First-principles data

formula	space group	system	experimental value	functional	remark	result
Ta5Mo2	C2/m	-	-	hybrid DFT (HSE06)	without LO-TO splitting	top optical phonon 232 cm⁻¹
ScNi3B2	P6/mmm	-	-	WC	-	density of states within about 0.2 eV of the Fermi level 0.635 states/eV per atom
Co4NiPt4Cu	Cm	at 4.5 GPa	-	HSE12s	-	density of states within about 0.2 eV of the Fermi level 0.320 states/eV per atom; spin polarisation near the Fermi level -21.26 %; largest spin moment on one atom 2.494 μB
NaAu3ZrTe4	P-42m	-	-	r2SCAN+SOC	-	energy of formation -0.4 eV per atom
Cu3AgTiTe4	I222	-2.4% (001) biaxial strain	-	hybrid DFT (HSE06)	-	calculated band gap 1.4 eV
aluminium(II) oxide	Imm2	-	-	DFT-PBEsol	doubtful	mean electron mass 0.57 electron masses
MgMn2O4	Fd-3m	on the lattice of MgNi2O4	unstrained MgMn2O4 (phase not stated): saturation moment per atom 0.029 μB (4.2 K, approximate)	DFT (r2SCAN)	-	net moment 1.1 μB per atom
Co4Pt3	I4/mmm	-	-	LDA (VWN)	-	calculated band gap 0.0 eV